Calculated properties

ωB97M-V//ωB97X-D3(BJ) run on gaseous LaCp2Br, name: bromobis(cyclopentadienyl)lanthanum finished: La 5d contribution to the orbital occupied by the extra electron at the optimized anion geometry = 57 %, La 6s contribution to the orbital occupied by the extra electron at the optimized anion geometry = 24 %, C 2p contribution to the orbital occupied by the extra electron at the optimized anion geometry = 9 %, excess-electron orbital weight outside the occupied free-atom shells (relaxed anion) = 10 %, rms radius of the anion orbital holding the extra electron after geometry relaxation = 2.5 Å